At the PET-OMAD-S (machine-learned potential) level, rhombohedral Au3KNa2PSb (R3m, no. 160) shows an E_f of -0.40 eV atom⁻¹. At the PBEsol level, chalcopyrite Ga0.5Al0.5N (remark: without LO-TO splitting) shows a highest optical phonon frequency at Γ of 712 cm^-1. At the PET-MAD-S 1.6 (machine-learned potential) level, monoclinic F2SeTeY2 (C2/m, no. 12) shows a transverse sound velocity vt of the polycrystalline aggregate of 2.420 km/s and a Debye temperature from elastic constants of 284.2 K. According to r2SCAN, orthorhombic CHfN2V3 (Imm2, no. 44) has a D_calc of 8.208 g cm⁻³, an average distance from each atom to its closest neighbor of 2.005 angstrom, an a-axis length of 4.247 angstrom, a cell length b of 4.312 angstrom, a unit-cell parameter c of 8.205 angstrom and a mean first-shell distance ⟨R⟩ for the V site of 2.097 angstrom.